{"compound": "self-trapped holes (a peroxide at charge +2) in amorphous Ga-Zn oxide (Ga:Zn = 1:5)", "method": "DFT-r2SCAN", "remark": "a learned potential made the glass; not checked against measurements, and a related check on crystals missed", "standard deviation over sites at the top of the valence band of the transition level (+2/0) [eV]": 0.18, "standard deviation over sites at the top of the valence band of the transition level above valence band (+2/0) [eV]": 0.20}